DFT results

Hf4NO in P-1, No. 2, neutral Hf monovacancy (next to 1 N and 2 O), 36 atoms/cell by DFT-r2SCAN => density of states within about 0.4 eV of the Fermi level 0.475 states/eV per atom
Ti5In2N3 in R-3m, Ge substituting for In, 1 in 8 by r²SCAN+rVV10+SOC => density of states within about 0.4 eV of the Fermi level 0.503 states/eV per atom
Y3NbRu4 in P4/mmm, No. 123, Co atom occupying a Ru lattice site (8-fold site), 1 out of 16 by r²SCAN+rVV10 => density of states within about 0.4 eV of the Fermi level 0.452 states/eV per atom
Nb2Ni3Al in P63/mmc, No. 194 by DFT-HSE06 => density of states within about 0.4 eV of the Fermi level 0.885 states/eV per atom
Hf5Ti2C7 in C2/m, P substituting for C (site 2 of 4), 1 in 21 by DFT-r2SCAN => density of states within about 0.4 eV of the Fermi level 0.128 states/eV per atom
TiNi2ZnAl4 in I4/mmm, No. 139, Nb atom occupying a Ti lattice site, 1 out of 4 by DFT-r2SCAN => density of states within about 0.4 eV of the Fermi level 0.369 states/eV per atom
B2 CoGa, Ta atom occupying a Ga lattice site, 1 out of 16 by DFT-r2SCAN => density of states within about 0.4 eV of the Fermi level 0.477 states/eV per atom, spin polarisation near the Fermi level 13.55 %, net spin moment of the cell 7.995 μB, largest spin moment on one atom 0.720 μB
Sc2AsSe in P63/mmc, V substituting for Sc, 1 in 16 by DFT-r2SCAN => density of states within about 0.4 eV of the Fermi level 0.407 states/eV per atom, spin polarisation near the Fermi level -3.87 %, net spin moment of the cell 2.205 μB, largest spin moment on one atom 2.420 μB